When an O atom (bonded to 2 Ga and 1 Zn; 3.44 Å from the defect) at interstitial H (charge -1; as H on metal; nearest metals In at 1.7 Å, Zn at 3.2 Å, Ga at 3.4 Å, Ga at 3.7 Å and Zn at 3.8 Å) in InGaZnO4 (amorphous, low density, 4.75 g/cm³) is calculated with r²SCAN (remark: not checked against measurements; a learned potential made the glass; usually not the lowest form at this charge; without the cell's charged background, about 0.2 eV higher per unit of positive charge; with the core hole its sign may differ), the initial-state O 1s core-level shift (CLS) from the mean O binding energy in the defect-free film is -0.03 eV and the initial-state chemical shift of the O 1s XPS binding energy from the same atom's defect-free value is -0.21 eV.